According to r2SCAN, one fluorine atom introduced into the amorphous Ru₃₇Ta₃₇N₂₆ structure (in one cell, at the most stable site, with nearby atoms Ta 2.21, Ta 2.22, N 2.53, Ta 2.55 Å away, without zero-point energy) (remark: not checked against measurements; a learned potential made the glass) has a solution energy at the most stable site (per atom, from F2 gas) of -4.26 eV.
According to r2SCAN, one oxygen atom introduced into the amorphous ZrB₂ structure (single-cell value, strongest binding site, Zr neighbor distances 2.10/2.12/2.14/2.19 Å, w/o ZPE) (remark: not checked against measurements; a learned potential made the glass) has a solution energy at the most stable site (per atom, from triplet O2 gas) of -4.40 eV.
According to PBEsol on rescaled r2SCAN geometries, one boron atom introduced into the amorphous Ti₃₇Al₂₇C₃₆ structure (averaged over supercells, no ZPE correction) (remark: not checked against measurements; a most stable site has a host atom moved to another place, and a lower one may have been missed; a learned potential made the glass) has a solution energy at the most stable site (per atom, from α-rhombohedral B) of -0.95 eV.
According to RPBE on rescaled r2SCAN geometries, one carbon atom introduced into the amorphous Ta₇₅Si₂₅ structure (single model cell, deepest site, distances to Ta of 2.15, 2.16, 2.16, 2.18, 2.23, 2.30 Å, excluding zero-point vibrations) (remark: not checked against measurements; a learned potential made the glass) has a solution energy at the most stable site (per atom, from diamond) of -1.72 eV.
According to RPBE on rescaled r2SCAN geometries, an extra N atom in amorphous W64B20N16 (in one cell, at the most stable site, with nearby atoms W 2.04, W 2.08, W 2.08, W 2.26, W 2.32 Å away, without zero-point energy) (remark: not checked against measurements; a site's energy may be too low, if the glass itself settled; a most stable site has a host atom moved to another place, and a lower one may have been missed; a learned potential made the glass) has a solution energy at the most stable site (per atom, from N2 gas) of -1.05 eV.
According to RPBE on rescaled r2SCAN geometries, one hydrogen atom introduced into the amorphous Ru₇₀Ta₃₀ structure (in one cell, at the most stable site, with nearby atoms Ru 1.84, Ru 1.85, Ru 2.02, Ta 2.31, Ta 2.48 Å away, without zero-point energy) (remark: the same calculation in r2SCAN missed its lab check on diffusion barriers; a learned potential made the glass) has a solution energy at the most stable site (per atom, from H2 gas) of -0.05 eV.
According to PBEsol on rescaled r2SCAN geometries, one fluorine atom introduced into the amorphous W₂C structure (in one cell, at the most stable site, with nearby atoms W 2.21, W 2.25, W 2.39, C 2.50, W 2.62, W 2.79 Å away, without zero-point energy) (remark: not checked against measurements; a most stable site has a host atom moved to another place, and a lower one may have been missed; a learned potential made the glass) has a solution energy at the most stable site (per atom, from F2 gas) of -1.49 eV.
According to PBEsol on rescaled r2SCAN geometries, one chlorine atom introduced into the amorphous Ta₅₀Si₂₀N₃₀ structure (single-cell value, strongest binding site, Ta neighbor distances 2.46/2.50/2.51/2.57 Å, w/o ZPE) (remark: not checked against measurements; the glass itself settled at a site, which makes this unsure; a learned potential made the glass) has a solution energy at the most stable site (per atom, from Cl2 gas) of -0.47 eV.
According to r2SCAN, one oxygen atom introduced into the amorphous W₂C structure (averaged over supercells, no ZPE correction) (remark: not checked against measurements; a most stable site has a host atom moved to another place, and a lower one may have been missed; a learned potential made the glass) has a solution energy at the most stable site (per atom, from triplet O2 gas) of -2.51 eV.
At the RPBE on rescaled r2SCAN geometries level, one carbon atom introduced into the amorphous Ta₂N structure (in one cell, at the most stable site, with nearby atoms Ta 2.18, Ta 2.21, Ta 2.29, Ta 2.41, Ta 2.43, Ta 2.53, Ta 2.73 Å away, without zero-point energy) (remark: not checked against measurements; a most stable site has a host atom moved to another place, and a lower one may have been missed; a learned potential made the glass) shows a solution energy at the most stable site (per atom, from diamond) of -1.09 eV.